First-principles data

Formula; Space group; Case; Theory; Remark; Result
ordered K₀.₅Na₀.₅TlO; Cm; -; r²SCAN+D3(BJ)-ATM; -; formation energy -1.09 eV/atom
Cd4ZnS5; -; (010) film, about 10 Å thick ({110} on the underlying cubic axes), with Se for the outermost S; DFT-PBEsol; -; E_vac − E_CBM 4.24 eV
Ru₇IrSi₈; Fmmm; neutral iridium on the silicon site (Ir_Si) (next to 1 Ir, 7 Ru and 6 Si), 32-atom simulation cell; DFT-r2SCAN; -; "mean outward NN displacement Δr around the defect 0.024 Å; maximum host-atom displacement 0.087 Å"
Zr₃IrRh₂Zn₃; P31m; neutral missing rhodium atom (V_Rh), 27-atom supercell, referenced to the pure elements; optB88-vdW; doubtful: it includes the strain energy of another functional's geometry; defect formation energy 2.48 eV